First-principles data

When unstrained MgTe (β, wurtzite, P63mc) is measured, the band gap is 3.49 eV (direct). We ran DFT-r2SCAN on wurtzite MgTe (P63mc) (-1.5% biaxial strain in the (0001) plane) and found that its calculated band gap is 3.23 eV.